First-principles data

[HSE06 ΔSCF on r2SCAN+rVV10 geometries] dried amorphous SiO2, with strained, exposed Si and 1.4 free OH per nm², O atom (in C5HF6O2; bonded to C, and to Si of the surface) of reacted hexafluoroacetylacetone (enol) (split into C5HF6O2 (on Si) and H (on O)), coverage 0.69 per nm² (remark: its lab check passed, but had no case like this; one small patch, and a learned potential made the glass; the surface is metastable, as it has a lower form; other products may be lower): O 1s core-level binding energy (CLBE, from the surface's pre-adsorption vacuum level, aligned to one measured peak) = 539.40 eV, O 1s BE shift from the substrate signal = 1.24 eV